Computed values

HSE06 hybrid DFT gives a Ni dopant on a Pd site in Pd6S (palladium sulfide) (No. 163) (substituted fraction x = 1/36) a density of states within about 0.4 eV of the Fermi level of 0.387 states/eV per atom.
r2SCAN meta-GGA predicts that a W dopant on a Ta site in Ta-Pt-Zn compound TaPtZn2 (No. 99) (substituted fraction x = 1/8) has a density of states within about 0.4 eV of the Fermi level of 0.305 states/eV per atom.
DFT (PBEsol) gives a Cd dopant on a Zn site in Ce-Zn-Al compound CeZn2Al2 (No. 139) (substituted fraction x = 1/10) a density of states within about 0.4 eV of the Fermi level of 2.058 states/eV per atom, a spin polarisation near the Fermi level of 51.95 %, a net spin moment of the cell of 3.404 μB and a largest spin moment on one atom of 0.625 μB.
MS-B86bl predicts that PtNi3B2 (Fmm2) has a density of states within about 0.4 eV of the Fermi level of 0.599 states/eV per atom.
DFT-LDA predicts that Nb5Se4 (niobium selenide) (No. 87) has a density of states within about 0.4 eV of the Fermi level of 0.567 states/eV per atom.
DFT-LDA gives a neutral missing In atom in Sc2VInN (scandium vanadium indium nitride) (No. 123) (30 atoms/cell) a density of states within about 0.4 eV of the Fermi level of 0.761 states/eV per atom, a spin polarisation near the Fermi level of -11.22 %, a net spin moment of the cell of 7.824 μB and a largest spin moment on one atom of 1.353 μB.
r2SCAN meta-GGA predicts that W substituting for Zr (site 1 of 2) in ScHfZr6 (P-6m2) (1 in 18) has a density of states within about 0.4 eV of the Fermi level of 0.915 states/eV per atom.
HSEsol gives a neutral missing Hf atom (next to 6 Te) in Hf2TaSe3Te3 (No. 156) (36 atoms/cell) a density of states within about 0.4 eV of the Fermi level of 0.370 states/eV per atom.
DFT (PBEsol) predicts that neutral Al on the Pd site in Hf-Fe-Pd-Al compound HfFePdAl (No. 119) (32 atoms/cell) has a density of states within about 0.4 eV of the Fermi level of 0.541 states/eV per atom, a spin polarisation near the Fermi level of -0.58 %, a net spin moment of the cell of 0.178 μB and a largest spin moment on one atom of 1.268 μB.
v2-sregTM gives a neutral Sc-on-Al antisite (8-fold site) in Sc4MoAl3 (I4/mmm) (32-atom cell) a density of states within about 0.4 eV of the Fermi level of 0.645 states/eV per atom.
r2SCAN meta-GGA gives a Ca dopant on a Sr site in SrCu2O3 (strontium copper oxide) (No. 59) (substituted fraction x = 1/8) a density of states within about 0.4 eV of the Fermi level of 0.298 states/eV per atom.
HSE12s predicts that HfNb11 (Cmmm) has a density of states within about 0.4 eV of the Fermi level of 1.204 states/eV per atom.
r2SCAN meta-GGA predicts that a neutral Ni vacancy (next to 12 Al) in Ni3Al8 (C2/m) (33-atom cell) has a density of states within about 0.4 eV of the Fermi level of 0.440 states/eV per atom.
r2SCAN meta-GGA predicts that Ti3PtSe6 (R-3) (remark: doubtful: the average over energy may be far from the value at the Fermi level itself, and can even change the other way) has a density of states within about 0.4 eV of the Fermi level of 0.505 states/eV per atom.
r2SCAN meta-GGA predicts that a Hf dopant on a Cr site in cubic Laves phase TiCr2 (substituted fraction x = 1/16) has a density of states within about 0.4 eV of the Fermi level of 0.729 states/eV per atom.
DFT-LDA gives TaNb5C6 (tantalum niobium carbide) (No. 155) a density of states within about 0.4 eV of the Fermi level of 0.431 states/eV per atom.